At the LDA level, Sm3YRh4 (Im-3m) (remark: doubtful: it includes the strain energy of another functional's geometry) shows an energy of mixing from SmRh and YRh in the Pm-3m structure of 15.57 meV/atom.